Sr2Pd2In3 (space group C2/m, #12) | PBEsol | lowest q = 0 optical phonon frequency ν_opt (minus sign if imaginary): 68.41 cm^-1